{"formula": "Zn2SiO4-III", "xc": "r²SCAN", "computed minimum vertical band gap [eV]": 3.374, "measured": "Zn2SiO4 (willemite, R-3): band gap 5.4 eV"}
{"formula": "VSe2", "sg": "P63mc", "xc": "r2SCAN+D3(BJ)", "remark": "doubtful; without LO-TO splitting", "highest optical phonon frequency at Γ [cm-1]": 324}
{"formula": "Al3AuAs2Se2", "sg": "P-4m2", "xc": "r²SCAN", "average electron effective mass [m₀]": 0.13}
{"formula": "GaIn3Se2S2", "sg": "R3m", "case": "(0001) in-plane biaxial strain of +2%", "xc": "PBEsol+D3", "strain energy [meV/atom]": 5.693, "average of the two in-plane principal stresses (tension taken as positive) [GPa]": 1.675}